Computed values

We ran SevenNet-l3i5 (machine-learned potential) on Ta4V3 [P6/mmm] and found that its arithmetic mean of the Voigt and Reuss shear moduli is 36.44 GPa, its aggregate Young's modulus Y (VRH) is 102.4 GPa, its elastic stiffness constant C$_{11}$ is 254.0 GPa, its elastic stiffness constant C$_{12}$ is 192.7 GPa, its elastic stiffness constant C$_{13}$ is 148.8 GPa and its elastic stiffness constant C$_{33}$ is 188.0 GPa.
We ran PET-OMat-S (machine-learned potential) on SrCrF$_{6}$ [#148] (remark: doubtful: it relaxed to a cell whose proportions differ from the given one's by over 8%) and found that its arithmetic mean of the Voigt and Reuss shear moduli is 15.45 GPa, its aggregate Young's modulus Y (VRH) is 35.67 GPa, its elastic stiffness constant C$_{11}$ is 34.59 GPa, its elastic stiffness constant C$_{12}$ is 0.75 GPa, its elastic stiffness constant C$_{13}$ is 13.09 GPa and its elastic stiffness constant C$_{33}$ is 35.00 GPa.
When K$_{2}$CaHfS$_{4}$ [#10] is calculated with PET-OMat-S (machine-learned potential), the arithmetic mean of the Voigt and Reuss shear moduli is 27.86 GPa, the aggregate Young's modulus Y (VRH) is 68.78 GPa, the ν$_{VRH}$ is 0.234, the longitudinal sound speed in the polycrystalline material is 4.766 km/s, the speed of sound (shear waves, polycrystal) is 2.808 km/s and the Θ$_{D}$ (elastic) is 317.0 K.
When LaAuO [#129] is calculated with DFT (PBEsol), the arithmetic mean of the Voigt and Reuss shear moduli is 22.84 GPa, the aggregate Young's modulus Y (VRH) is 62.81 GPa, the elastic stiffness constant C$_{11}$ is 128.1 GPa, the elastic stiffness constant C$_{12}$ is 58.64 GPa, the elastic stiffness constant C$_{13}$ is 63.97 GPa and the elastic stiffness constant C$_{33}$ is 123.2 GPa.
When Ga$_{4}$PBiSb$_{2}$ [#25] is calculated with HSE06 hybrid DFT, the arithmetic mean of the Voigt and Reuss shear moduli is 36.13 GPa, the aggregate Young's modulus Y (VRH) is 89.16 GPa, the ν$_{VRH}$ is 0.234, the longitudinal sound speed in the polycrystalline material is 4.229 km/s, the speed of sound (shear waves, polycrystal) is 2.493 km/s and the Θ$_{D}$ (elastic) is 273.4 K.
When Ca$_{3}$PbS$_{4}$ [#123] is calculated with PET-OMat-S (machine-learned potential), the arithmetic mean of the Voigt and Reuss shear moduli is 35.23 GPa, the aggregate Young's modulus Y (VRH) is 86.96 GPa, the ν$_{VRH}$ is 0.234, the longitudinal sound speed in the polycrystalline material is 5.120 km/s, the speed of sound (shear waves, polycrystal) is 3.016 km/s and the Θ$_{D}$ (elastic) is 343.0 K.
We ran SevenNet-0 (machine-learned potential) on V$_{5}$Au [#65] and found that its arithmetic mean of the Voigt and Reuss shear moduli is 30.84 GPa, its aggregate Young's modulus Y (VRH) is 87.76 GPa, its ν$_{VRH}$ is 0.423, its longitudinal sound speed in the polycrystalline material is 5.126 km/s, its speed of sound (shear waves, polycrystal) is 1.876 km/s and its Θ$_{D}$ (elastic) is 261.5 K.
When ZrTiPt [#107] is calculated with PET-OMat-S (machine-learned potential), the arithmetic mean of the Voigt and Reuss shear moduli is 50.47 GPa, the aggregate Young's modulus Y (VRH) is 135.5 GPa, the elastic stiffness constant C$_{11}$ is 202.8 GPa, the elastic stiffness constant C$_{12}$ is 124.2 GPa, the elastic stiffness constant C$_{13}$ is 121.5 GPa and the elastic stiffness constant C$_{33}$ is 161.8 GPa.